Computed values

At the Boltzmann equation in PET-MAD, on a structure that the potential relaxed and DFT didn't level, Li6AlAs3 in P63/m (temperature: 300) shows an average phonon linewidth-to-frequency ratio at room temperature from the Boltzmann transport equation with a machine-learned interatomic potential of 12.83 %.
At the HSE06 hybrid DFT level, ordered Sn0.25Ge0.5Si0.25 in I-42d shows a computed minimum direct band gap of 1.05 eV, a mass per unit volume of 4.92 g/cm3 and a decomposition energy (negative if stable) of 43 meV atom⁻¹.
At the r2SCAN meta-GGA level, CuS in R-3m shows an rms Fermi velocity of 4.14 10⁵ m/s, a ħω_p,a of 4.66 eV, an ω_p,b of 4.66 eV and a c-axis plasma frequency of 2.52 eV.
At the evGW0 level, Sn2LiN3 in Cmc21 shows a computed band gap of 2.21 eV.
At the DD-r2SCANH with spin-orbit coupling level, NbNaO3 in Pmc21 shows a computed band gap of 4.52 eV. As measured, NbNaO3 (Pmc21) has an optical gap of 3.52 eV (orthorhombic, powder, diffuse reflectance Tauc plot).
At the G0W0 from r2SCAN level, TaSrN2 in R-3m (start: r²SCAN) shows a τ_e at 2 eV (G₀W₀) of 3.7 fs, a hot-electron inelastic mean free path at 2 eV calculated with G0W0 of 1.6 nm, a G0W0 quasiparticle lifetime of holes 2 eV below the Fermi level of 8.3 fs, a G0W0 hole inelastic mean free path at 2 eV of 3.4 nm and a hot-electron inelastic mean free path at 5 eV calculated with G0W0 of 1.1 nm.
At the r2SCAN+rVV10 level, As2Se3 in R-3m shows a computed band gap of 0.57 eV. When As2Se3 (amorphous) is measured, the optical gap is 1.73 eV (optical absorption and reflectivity).
At the r2SCAN meta-GGA level, Cs3Sc(BO3)2 in P21/c shows a K_0 of 24 GPa.
At the HSE06 hybrid DFT level, BaGe2O5 in Pbam shows a net magnetization of 0.00 μB per atom.
At the r2SCAN meta-GGA level, Y2Cu3Zn8Al6 in R-3m shows an electron-phonon resistivity at 300 K of 16.9 μΩ-cm.
According to a learned potential, harmonic, on a structure that the potential relaxed and DFT didn't, NO2F in Cmcm has a MLIP-predicted lowest ω_opt(Γ) (< 0 if imaginary) of 4 1/cm, an ω_max(Γ) (MLIP, no LO-TO splitting) of 1855 1/cm, a minimum phonon frequency over cell-doubling q-points with a machine-learned interatomic potential (negative values denote imaginary frequencies) of 11 1/cm, a wavenumber of the largest imaginary mode from a machine-learned force field (written as negative, 0 if absent) of 0 1/cm, a highest phonon wavenumber calculated with a machine-learning force field of 1938 1/cm and a first moment of the normalised phonon DOS from a machine-learned potential of 522 1/cm.
At the r2SCAN+rVV10 level, ThGd2CaAs4 in R-3m shows a volume of 26.3 Å³ per atom.
According to r2SCAN meta-GGA, Pb4Ti3VO12 in I4mm (remark: the magnetic order is undecided) has a largest local moment of 0.68 Bohr magnetons, a J_s of 0.00 T and an energy change from FM to the most stable non-FM ordering of 0.0 meV per magnetic atom.
According to r2SCAN+rVV10, NbRbS2 in P63/mmc has an enthalpy of formation of -1.38 eV per atom.
According to DFT (PBEsol), Mo3B4 in Immm has a net magnetization of 0.00 μB per atom.
According to r2SCAN meta-GGA, Ta3N(0001) in R-3c has a work function φ of 4.80 eV.
According to DFT (PBEsol), Co2PdSn4 in R-3m has a net magnetization of 0.00 μB per atom.
At the r2SCAN+rVV10 level, K3LuAs2O8 in P-3m1 shows a mass per unit volume of 4.44 g/cm3, a decomposition energy (negative if stable) of 9 meV atom⁻¹ and a crystal binding energy relative to isolated atoms of 4.85 eV per atom.
According to r2SCAN meta-GGA, ZnCu3Mg2 in R-3m has a volume of 14.4 Å³ per atom.
According to r2SCAN+rVV10, ThK2Cl6 in P-62m has a computed band gap of 3.95 eV.
At the r2SCAN meta-GGA level, Co5Mn6Ge in Cmmm shows a volume of 12.1 Å³ per atom.
At the Meep, on r2SCAN level, PtIr4OsTa3Y3Sb6 in P-62m shows a wire-grid polarizer extinction ratio at 365 nm of 42.1 dB and a wire-grid transmittance T at λ = 365 nm of 62 %.
At the r2SCAN+U level, CuRhO2 in P63/mmc shows a mean linear CTE at room temperature (r2SCAN+U, full QHA) of 4.1 ppm/°C, a fraction of the positive contribution to thermal expansion canceled by modes with negative Grüneisen parameters at room temperature (r2SCAN+U) of 6 %, a CLTE along the lowest-expansion direction (300 K, r2SCAN+U) of 3.4 ppm/°C and a maximum directional thermal expansion coefficient at room temperature (r2SCAN+U) of 4.3 ppm/°C.
According to r2SCAN meta-GGA, Al8Ir7Os in Pm-3m has a mass per unit volume of 13.59 g/cm3, a decomposition energy (negative if stable) of -4 meV atom⁻¹, a crystal binding energy relative to isolated atoms of 6.43 eV per atom and a DOS(E_F) of 0.10 per eV per atom.
According to isotropic Eliashberg theory in r2SCAN, MgAl2 in Fd-3m has a T_c (isotropic Migdal–Eliashberg) of 0.6 K.
According to r2SCAN+U, Pb2CoMnO6 in R3 has an electron density-of-states effective mass of 0.82 m₀, a valence-band DOS effective mass of 6.60 m₀, a smallest vertical gap to the next band up among states near the conduction band edge of 1.83 eV, a m*_e along the lightest axis of 0.93 m₀, an electron effective mass in the heaviest direction of 3.00 m₀ and an abs(E_c↑ − E_c↓) of 0.22 eV.
At the r2SCAN, static, by perturbation theory level, PbZrTiSnO6 in R3m shows a zero-frequency NLO coefficient d for co-polarized fields, maximized over direction of 18.46 pm/V and a zero-frequency second-order non-linear optical coefficient d of the powder of 11.06 pm/V.
At the r2SCAN meta-GGA level, CuPd5Mg3 in I4mm shows a computed band gap of 0.00 eV.
According to r2SCAN meta-GGA, the (001) surface of MnFe3Ga in P21/m has a surface formation energy of 1.97 J/m2.
At the optB86b-vdW level, ordered Cs0.5Na3.5Br in P4/mmm shows a mass per unit volume of 2.17 g/cm3, a decomposition energy (negative if stable) of 66 meV atom⁻¹ and a DOS(E_F) of 0.33 per eV per atom.
At the r2SCAN meta-GGA level, perovskite InBiO3(110) in Pna21 shows an IP of 5.64 eV.
At the r2SCAN meta-GGA level, ThCr2Si2-type Ni2LaAs2 shows a mass per unit volume of 7.78 g/cm3, a decomposition energy (negative if stable) of 41 meV atom⁻¹, a crystal binding energy relative to isolated atoms of 4.69 eV per atom and a DOS(E_F) of 0.50 per eV per atom.